DFT results

When hexagonal Al3Zn5Cu2Ni8Ta2 [P-6m2] is calculated with r2SCAN, the volume is 12.7 Å³/atom.
When hexagonal MoNiO3 [P6322] is calculated with r2SCAN+U, the formation energy is -1.59 eV/atom.